crystal  symmetry  system  functional  near-Fermi-level density of states (DOS, window half-width ≈ 0.4 eV) [states/eV per atom]
orthorhombic barium gold indium germanide Ba₂AuIn₄Ge₃  C222  substitutional gallium on the germanium site (4-fold site), 1 out of 9  r2SCAN  0.355
Sn2GeTe4  P-1  -  HSE06  0.318
monoclinic SnSi₇C₂  Cm  neutral carbon monovacancy (next to 2 Si), 30-atom supercell  HSE06  0.170
orthorhombic Zr₄Zn₆AlSn₅ intermetallic  Fmmm  -  PBEsol  0.430